Simulation summary

## CaYIr, (110) film, about 7 Å thick, with Sr for the outermost Ca
vdW-DF2 results
WF: 2.15 eV

## AlZn4Sc5(101) surface in No. 123, 13.0 Å thick
HSE06 results
WF: 3.62 eV

## GaZnNi2Sc4(10-10) surface in No. 166, 5.3 Å thick
r2SCAN results
WF: 3.51 eV

## Ir2LaGeSi(100) surface in No. 107, 16.5 Å thick
r2SCAN+SOC results
WF: 4.16 eV

## Cu2Y3Mg4(001) surface in No. 12, 7.6 Å thick
MS1 results
WF: 3.14 eV

## Cr3N2(0001) surface in No. 167, 9.4 Å thick
r2SCAN results
WF: 5.64 eV

## Ti2Co3Si in P63/mmc, (10-10) surface, 4.1 Å film
optB88-vdW results
WF: 3.78 eV

## HfGe2BiO8, (100) film, about 10 Å thick
mBEEF results
WF: 7.17 eV

## InIr2Nb2(100) surface in No. 127, 3.8 Å thick
HSE06 results
WF: 4.34 eV

## Ga4YSr(100) surface in No. 119, 8.4 Å thick
HSE06 results
WF: 3.69 eV

## Cd2Th(11-20) surface in No. 191, 10.0 Å thick
PBEsol results
WF: 3.94 eV

## Y2GeAs, (010) film, about 11 Å thick (on the ordered crystal's own axes), with Lu for the outermost Y
HLE17 results
remark: doubtful: the run may have ended in a false, metastable or unconverged electronic or spin state
WF: 4.63 eV

## Au3Sn2Sb, (110) film, about 13 Å thick (on the ordered crystal's own axes), with In for the outermost Sn
PBEsol results
WF: 4.31 eV

## CaRh2Al2 in P4/mbm, (100) surface, 7.4 Å film
r2SCAN results
WF: 4.40 eV

## Pt8Fe(110) surface in No. 139, 11.7 Å thick
PBEsol results
WF: 5.60 eV

## YPdGe2 in Cmcm, (001) surface, 4.3 Å film
r2SCAN results
WF: 4.33 eV

## InAg3Ca(100) surface in No. 107, 6.2 Å thick
rev-vdW-DF2 results
WF: 3.60 eV

## Sn2Al2La3(010) surface in No. 71, 6.8 Å thick
HSE06 results
WF: 3.54 eV

## B1 ThC(001) surface, 7.9 Å thick
r2SCAN results
WF: 2.86 eV

## MnNbAs(10-10) surface in No. 189, 5.6 Å thick
HSE12s results
remark: not the ground state
WF: 3.90 eV

## AuAg2In in I4/mmm, (100) surface, 6.1 Å film
TM results
WF: 4.37 eV

## ZnAuHf4N2(11-20) surface in No. 187, 8.0 Å thick
r2SCAN+SOC results
WF: 3.37 eV

## Mo3TaC2N2(11-20) surface in No. 187, 7.2 Å thick
r2SCAN results
WF: 3.98 eV

## CuPd7P2(100) surface in No. 139, 7.8 Å thick
HSE06 results
WF: 4.66 eV